First-principles data

Within HISS + one-dimensional multiphonon theory with HSE06 coupling, aluminum-site tantalum in corundum (alumina) (net spin moment: 1 μB for charge -3, 0 μB for charge -4, metastable defect configuration for charge -4) (remark: one charge is never the lowest (negative U); the repulsion is overstated; depends on where the coupling is taken; such values missed their lab check badly, and real capture can be far faster) is found to have an electron trapping cross-section at room temperature, direct multiphonon mechanism, trap charge -3 before capture of 1.4e-21 cm².
The complex formed by an oxygen vacancy defect and interstitial hydrogen in monoclinic hafnium oxide (space group P2₁/c) (at the O site with 3 Hf neighbors (average distance 2.08 Å), spin moment 1 μB in the +2 charge state and 0 μB in the +1 charge state, with the +1 charge state in a metastable structure) was studied in r2SCAN + one-dimensional multiphonon theory with HSE06 coupling (remark: one charge is never the lowest (negative U); the pair isn't bound at some charges; other routes probably dominate; such values missed their lab check badly, and real capture can be far faster), where its electron trapping cross-section at room temperature, direct multiphonon mechanism, trap charge +2 before capture equals 2.6e-15 cm².